First-principles data

1. bare TiN(100), reaction [C4H9S]* + MoO2Cl2 → Cl* + [C4H9S]MoO2Cl at a full inhibitor layer of butanethiol (bound by BuSH → C4H9S* + ½ H2; 5.6 per nm²), 1.78 nm² cell: r²SCAN+rVV10 (remark: not checked against measurements; from a constrained structure, not a true saddle; the reference layer relaxed to a lower form; the top may be a constrained point on the way into the layer) transition-state energy referenced to the reactants at infinite separation 1.09 eV
2. amorphous HfO2 with 6.7 OH per nm², reaction O-H* + Hf(NMe2)4 → O-Hf(NMe2)3* + HNMe2 (Hf(NMe2)4 = tetrakis(dimethylamido)hafnium) at a full inhibitor layer of butanoic acid (bound by nPrCOOH + OH* → C4H7O2* + H2O; 5.0 per nm²), less one molecule per cell,, 1.19 nm² cell: ωB97M-V//r²SCAN+rVV10 (remark: not checked against measurements; a surface atom is drawn up, over an unknown barrier; an unconfirmed saddle; one patch of a glass that a learned potential made; the top may be a constrained point on the way into the layer) transition-state energy referenced to the reactants at infinite separation 0.28 eV, energy barrier with respect to the adsorbed state 1.28 eV, shift of the transition-state energy by the inhibitor, inhibited less uninhibited surface, each at its best site 2.41 eV